DFT results

Compound, Space group, Case, Method, Remark, Result
tetragonal MgMoRh2, P4/mmm, "neutral Rh antisite on the Mo site (Rh_Mo), relative to the pure elements, supercell of 32 atoms", PBEsol, -, energy of formation 0.08 eV
monoclinic VSb2Se4, C2/m, "neutral vanadium-site vacancy (v_V) (site 2 of 2), 28-atom simulation cell", HSE06, "doubtful: the moment doesn't fit the electron count, so bands are partly filled on this k-mesh", computed largest E_g near the Fermi energy 0.991 eV; computed HOMO-LUMO gap 0.000 eV; total spin moment per cell 7.5 μB; max. atomic spin moment m_s 2.577 μB
TaGeSb, P4/nmm, "(100) surface, 11.1 Å film", HISS+SOC, doubtful: it includes the strain energy of another functional's geometry, surface energy σ 1.68 J/m^2
AuAl, Cmcm, "Ga substituting for Al, 1 in 12", r2SCAN, -, density of states N(E) averaged over approximately E_F ± 0.4 eV 0.240 states/eV per atom
rhombohedral Sc4PdAu2Ga, R-3m, "neutral Pd antisite on the Au site (Pd_Au), 32-atom simulation cell", r2SCAN+SOC, -, density of states N(E) averaged over approximately E_F ± 0.4 eV 0.623 states/eV per atom
tetragonal Ag4Cu, P4/mmm, -, r2SCAN, -, unit-cell edge length a 2.890 angstrom; lattice parameter c 19.31 angstrom; density 10.20 g/cm³; nearest-neighbor distance averaged over all atoms 2.782 angstrom; minimum interatomic distance 2.671 angstrom
tetragonal SrAu2Ag2, I4/mmm, "Pb on the Ag site (Pb_Ag), 1/10 substitution", TM, doubtful: it includes the strain energy of another functional's geometry, energy of substitution -0.06 eV
Zr8Zn4In3Ga, Immm, -, r2SCAN, doubtful: it includes the strain energy of another functional's geometry, formation energy from the elements -0.36 eV/atom
tetragonal Hf8Sn, I4/mmm, "(100) slab, 9.5-Å-thick slab", r2SCAN, -, surface energy σ 2.15 J/m^2
tetragonal NaPdTl2F6, I4/mmm, "neutral F self-interstitial (F_i), relative to the pure elements, supercell of 30 atoms", HSE06, doubtful: it includes the strain energy of another functional's geometry, energy of formation -1.85 eV
tetragonal Sc5RuPd4, P4/mmm, "(110) slab, 9.1-Å-thick slab", BEEF-vdW, doubtful: it includes the strain energy of another functional's geometry, surface energy σ 1.36 J/m^2
monoclinic YAuBi2, C2/m, "neutral Y-site vacancy (V_Y), relative to the pure elements, supercell of 32 atoms", HSE06, doubtful: it includes the strain energy of another functional's geometry, energy of formation 2.80 eV